Crystal & Symmetry & System & Functional & Remark & Result \\
\hline
amorphous In-Ga-Zn oxide (In:Ga:Zn = 1:3:2) & - & O atom (bonded to 1 In, 1 Ga and 1 Zn; 3.14 Å from the defect) at an O vacancy (charge 0; the missing O was bonded to 2 In and 1 Ga; nearest metals In at 1.3 Å, In at 1.8 Å, Ga at 2.9 Å, Zn at 3.3 Å and Zn at 3.5 Å) & HSE06 on r2SCAN geometries & such values missed their lab check; a learned potential made the glass & ¹⁷O quadrupole coupling constant (C_Q) -4.67 MHz \\
alpha-quartz SiO$_{2}$ & P3$_{2}$21, #154 & complex formed by an O vacancy defect and an O vacancy defect, net spin 1 μB at charge +3 and 0 μB at charge +2, in a metastable form at charge +2 & HISS & one charge is never the lowest (negative U); an unsure charge correction & total mass-weighted distortion ΔQ (+3/+2) 10.73 amu^½ Å; maximum atomic displacement between charge states +3 and +2 1.67 Å \\
MFM capacitor at 0 V (ferroelectric: Pca21 Hf$_{0.5}$Zr$_{0.5}$O$_{2}$ (001), both electrodes: Nb (001)) & - & 8 cation planes thick, ordered alloy, bcc Nb strained to fit the film, abrupt single-domain model, polarization counted from cubic fluorite, at the interface that the polarization points away from & r2SCAN+rVV10 & not checked against measurements & interplanar distance from the film's interfacial cation layer to the nearest electrode plane 2.76 Å; buckling of the interfacial electrode plane 0.17 Å; Bader charge per unit area of the electrode half nearer the interface 3.83 e/nm²; mean Bader charge on the outermost oxygen atoms of the film -1.34 e; maximum O–cation rumpling at the film's termination (positive for O outward) 1.33 Å \\
amorphous Ga-Zn mixed oxide with a molar Ga-to-Zn ratio of 1:2 & - & Ga atom (with a share of the trapped electrons; neighbours O at 1.88, 1.95 and 1.97 Å; nearest metal Zn at 2.40 Å; 5.83 Å from the defect) at interstitial H (charge -1; as a hydroxyl; nearest metals Zn at 2.2 Å, Zn at 2.4 Å, Zn at 2.5 Å, Zn at 2.6 Å and Zn at 2.7 Å) & HSE06 on r2SCAN geometries & such values missed their lab check; a learned potential made the glass; metals trap two of the electrons, and in HSE06 such forms are almost never as stable as charge +1; includes a lasting rearrangement of the glass & ⁷¹Ga quadrupole coupling constant (C_Q) -32.6 MHz; asymmetry parameter η of the electric field gradient tensor 0.50 \\
hydroxylated wurtzite ZnO(0001), with 5.6 bridging OH per nm² & - & C atom (bonded to 3 H and N; C-N 1.45 Å; one of 4 alike) of intact adsorbed HfCp(NMe2)3, coverage 0.92 per nm² & r2SCAN on r2SCAN+rVV10 geometries & the slab has an unscreened polarization field; partly dissociated, with a bond stretched by over 18%; a bond of the surface opens & ground-state partial charge on C from Bader analysis 0.39 e; atoms-in-molecules (AIM) charge on C with the core vacancy present and its charge counted -0.75 e; ΔN$_{Bader}$ of the adsorbate (core-hole state minus ground state, overestimates charge transfer) 0.17; initial-state ΔBE(C 1s) range across like atoms (max − min) 0.40 eV \\
non-crystalline In–Ga–Zn oxide with [In]:[Ga]:[Zn] = 2:1:2 & - & O atom (bonded to 2 Ga and 1 Zn; 2.15 Å from the defect) at an O vacancy holding two H (charge +2; as one H on metal and a hydroxyl; the missing O was bonded to 3 In and 1 Zn; nearest metals Zn at 1.9 Å, In at 2.1 Å, In at 2.2 Å, Ga at 3.7 Å and In at 3.8 Å) & HSE06 on r2SCAN geometries & such values missed their lab check; a learned potential made the glass & ¹⁷O quadrupole coupling constant (C_Q) 3.85 MHz \\
non-crystalline In–Ga–Zn oxide with [In]:[Ga]:[Zn] = 5:1:3 & - & O atom (bonded to 4 In; to 3 In without the defect; 3.60 Å from the defect) at interstitial H (charge +1; as a hydroxyl; nearest metals In at 2.6 Å, In at 2.6 Å, In at 2.7 Å, In at 2.7 Å and In at 2.8 Å) & LAK on r2SCAN geometries & such values missed their lab check; a learned potential made the glass & ¹⁷O quadrupole coupling constant (C_Q) 2.70 MHz \\
sapphire (Al$_{2}$O$_{3}$) & - & complex formed by a Zr substitutional on Al and a Mg substitutional on Al, charge 0, atom: Zr with 6 O at 1.95 to 2.18 Å, part of the defect & PBEsol ΔSCF on r2SCAN geometries & such values missed their lab check, which had only other elements & Zr 3d BE shift referenced to the zirconium-on-aluminum defect with charge +1 -0.51 eV \\